Computed values

barium aluminum tantalate (Fm-3m), uniaxial strain ε = +1% along [001] by r2SCAN => total energy per atom referenced to zero strain 0.622 meV per atom, tension-positive uniaxial stress 1.742 GPa
α′-InAg3, uniaxial strain ε = +0.5% along [111] by WC (remark: doubtful: the k-mesh, or the interpolation on it, may be too coarse) => total energy per atom referenced to zero strain 0.037 meV per atom, tension-positive uniaxial stress 0.306 GPa
Al2BP3 (Imm2), biaxially strained by +0.75% in the (001) plane by LDA => total energy per atom referenced to zero strain 1.019 meV per atom, mean in-plane stress σ∥ (positive = tensile) 1.314 GPa
yttrium scandium indium nitride (YScInN3) (Imm2), biaxially strained by -1.5% in the (001) plane by r2SCAN => total energy per atom referenced to zero strain 7.679 meV per atom, mean in-plane stress σ∥ (positive = tensile) -6.184 GPa
magnesium cadmium mercury selenide (MgCd2HgSe4) (I-42m), biaxially strained by -1.2% in the (001) plane by PBEsol => total energy per atom referenced to zero strain 1.060 meV per atom, mean in-plane stress σ∥ (positive = tensile) -0.514 GPa
Ga3B2P3Sb2 (R3m), biaxially strained by -0.5% in the (0001) plane by PET-OMAD-S (machine-learned potential) => total energy per atom referenced to zero strain 0.520 meV per atom, mean in-plane stress σ∥ (positive = tensile) -0.855 GPa
stibnite (diantimony trisulfide), uniaxial strain ε = -1% along [001] by rVV10 => total energy per atom referenced to zero strain 0.314 meV per atom, tension-positive uniaxial stress -0.399 GPa
MoSeTe (R3m), +3% biaxial strain in (0001), no Poisson relaxation by r2SCAN+rVV10 => total energy per atom referenced to zero strain 22.75 meV per atom, mean in-plane stress σ∥ (positive = tensile) 5.124 GPa
GaB2N2P (I-4m2), +2.4% biaxial strain in (001), no Poisson relaxation by PBEsol => total energy per atom referenced to zero strain 15.54 meV per atom, mean in-plane stress σ∥ (positive = tensile) 10.57 GPa
Ag2VPO6 (C2/m), +2% biaxial strain in the (010) plane by MACE-MPA-0 (machine-learned potential) => total energy per atom referenced to zero strain 2.984 meV per atom, mean in-plane stress σ∥ (positive = tensile) 1.740 GPa
intermetallic PdCu4 (I4/m), uniaxial strain ∥ [001]: +2.25%, transverse dimensions constant by MACE-MPA-0 (machine-learned potential) => total energy per atom referenced to zero strain 3.388 meV per atom, tension-positive uniaxial stress 3.679 GPa
indium mononitride, +4.5% [1-100]/[0001] shear strain by OFR2 => total energy per atom referenced to zero strain 4.566 meV per atom, shear stress 2.105 GPa
Zn3Mg2S3Te2 (R3m), uniaxial strain ε = +1% along [1-100] by AM05 => total energy per atom referenced to zero strain 0.469 meV per atom, tension-positive uniaxial stress 0.609 GPa
bismuth selenide bromide (P63mc), biaxially strained by +0.75% in the (0001) plane by r2SCAN+D3(BJ)+SOC => total energy per atom referenced to zero strain 0.693 meV per atom, mean in-plane stress σ∥ (positive = tensile) 0.464 GPa
cristobalite-type PNO (I212121), -3% biaxial strain in (010), no Poisson relaxation by PET-MAD-S 1.6 (machine-learned potential) => total energy per atom referenced to zero strain 13.61 meV per atom, mean in-plane stress σ∥ (positive = tensile) -6.240 GPa
Zn4HgSe2Te3 (R3m), uniaxial strain ε = +2.4% along [11-20] by Stillinger-Weber (force field) => total energy per atom referenced to zero strain 2.876 meV per atom, tension-positive uniaxial stress 1.417 GPa